First-principles data

Crystal  System  Theory  Result
polar Pca2₁ HfO2 containing Ca on 3.12% of cation sites together with compensating O-site vacancies on 1.56% of O sites  (001) thin film under +1% biaxial strain, one quasirandom Hf31CaO63 supercell  r2SCAN+rVV10  average transverse effective charge Z*_T of Ca 2.54 e; average transverse effective charge Z*_T of Hf 5.17 e; average transverse effective charge Z*_T of O -2.58 e
tetragonal (P42/nmc) ZrO2 with Ca on 3.12% of the cation sites and compensating vacancies on 1.56% of the O sites  clamped to the polar phase's (001) plane at 0% biaxial strain, in its own lowest orientation, one quasi-random Zr31CaO63 cell  r2SCAN+rVV10  average transverse effective charge Z*_T of Ca 2.54 e; average transverse effective charge Z*_T of Zr 5.40 e; average transverse effective charge Z*_T of O -2.70 e